DFT results

## decomposition of surface-bound SiCH₃ to surface-bound CH₃ and silicon adatom on Ru(0001)
RPBE//rev-vdW-DF2 results
transition-state energy relative to the adsorbed reactant: 1.40 eV

## decomposition of surface-bound CH₃C(CH₂)(CH₃)N to surface-bound CH₃C(CH₂)CH₃ and nitrogen adatom on Mo(111)
r2SCAN+rVV10//rev-vdW-DF2 results
remark: the same calculation in rev-vdW-DF2 missed its lab check
transition-state energy relative to the adsorbed reactant: 0.48 eV